Calculated properties

| crystal | symmetry | case | functional | average DOS within approximately ±0.4 eV of the Fermi level [states/eV per atom] |
|---|---|---|---|---|
| Al6 Mo1 Nb1 | P4/mmm | Si_{Al} center (next to 8 Al and 4 Mo), 1/24 substitution | DFT-PBE | 0.360 |